Ga-Zn-O in the amorphous phase (Ga:Zn at. ratio 1:5), Zn atom (bonded to 4 O; 3.64 Å from the defect) at an O vacancy with one H 2.6 Å away (charge -1; as H on metal; the missing O was bonded to 1 Ga and 2 Zn; the metals nearest to the vacant site are Zn at 1.4 Å, Zn at 1.5 Å, Zn at 1.8 Å, Ga at 2.5 Å and Zn at 2.9 Å) / r2SCAN (remark: such values missed their lab check; a learned potential made the glass; it may ionize in a larger cell; metals trap two of the electrons, and in HSE06 such forms are almost never as stable as charge +1) / electric quadrupole interaction constant C_Q(⁶⁷Zn) 29.0 MHz / quadrupolar asymmetry 0.09
In-Zn-O in the amorphous phase (In:Zn at. ratio 2:1), Zn atom (bonded to 4 O; 3.53 Å from the defect) at interstitial H (charge -1; as a hydroxyl; nearest metals Zn at 2.4 Å, Zn at 2.6 Å, In at 2.7 Å, In at 2.8 Å and In at 2.8 Å) / HSE06 on r2SCAN geometries (remark: such values missed their lab check; a learned potential made the glass; it may ionize in a larger cell; metals trap two of the electrons, and in HSE06 such forms are almost never as stable as charge +1) / electric quadrupole interaction constant C_Q(⁶⁷Zn) 17.9 MHz
In-Zn-O in the amorphous phase (In:Zn at. ratio 5:1), Zn atom (bonded to 4 O; 2.97 Å from the defect) at an O vacancy with one H 2.8 Å away (charge -1; as H on metal; the missing O was bonded to 2 In and 1 Zn; the metals nearest to the vacant site are In at 1.8 Å, Zn at 1.9 Å, In at 2.5 Å, Zn at 2.7 Å and In at 3.6 Å) / r2SCAN (remark: such values missed their lab check; a learned potential made the glass; it may ionize in a larger cell; metals trap two of the electrons, and in HSE06 such forms are almost never as stable as charge +1) / electric quadrupole interaction constant C_Q(⁶⁷Zn) 18.8 MHz / quadrupolar asymmetry 0.78
Ga-Zn-O in the amorphous phase (Ga:Zn at. ratio 1:2), Zn atom (bonded to 4 O at 1.85 to 2.08 Å), quenched, defect-free, sample ID 3 / LAK on r2SCAN geometries (remark: such values missed their lab check; a learned potential made the glass; the sign means little, as η is near 1) / electric quadrupole interaction constant C_Q(⁶⁷Zn) 26.8 MHz
amorphous In-Ga-Zn oxide (In:Ga:Zn = 1:1:4), Zn atom (bonded to 4 O at 1.92 to 2.05 Å), defect-free, quenched sample 6 / r2SCAN with semicore states (remark: such values missed their lab check; a learned potential made the glass) / electric quadrupole interaction constant C_Q(⁶⁷Zn) 21.2 MHz
In-Zn-O in the amorphous phase (In:Zn at. ratio 1:2), Zn atom (neighbours O at 1.93, 1.95 and 1.98 Å; H at 1.87 Å; nearest metal Zn at 2.91 Å; 1.87 Å from the defect) at interstitial H (charge -1; as H on metal; nearest metals Zn at 1.9 Å, In at 1.9 Å, Zn at 1.9 Å, Zn at 3.2 Å and Zn at 3.2 Å) / LAK on r2SCAN geometries (remark: such values missed their lab check; a learned potential made the glass; usually not the lowest form at this charge; includes a lasting rearrangement of the glass) / electric quadrupole interaction constant C_Q(⁶⁷Zn) 25.6 MHz / quadrupolar asymmetry 0.35
In-Zn-O in the amorphous phase (In:Zn at. ratio 1:3), Zn atom (bonded to 4 O at 1.92 to 2.00 Å), quenched, defect-free, sample ID 6 / r2SCAN with semicore states (remark: such values missed their lab check; a learned potential made the glass) / electric quadrupole interaction constant C_Q(⁶⁷Zn) -16.6 MHz
non-crystalline In–Ga–Zn oxide with [In]:[Ga]:[Zn] = 2:1:3, Zn atom (bonded to 4 O; 3.06 Å from the defect) at interstitial H (charge -1; as a hydroxyl; nearest metals Zn at 2.4 Å, Ga at 2.4 Å, In at 2.6 Å, In at 2.8 Å and Zn at 3.0 Å) / HSE06 on r2SCAN geometries (remark: such values missed their lab check; a learned potential made the glass; metals trap two of the electrons, and in HSE06 such forms are almost never as stable as charge +1) / electric quadrupole interaction constant C_Q(⁶⁷Zn) -17.1 MHz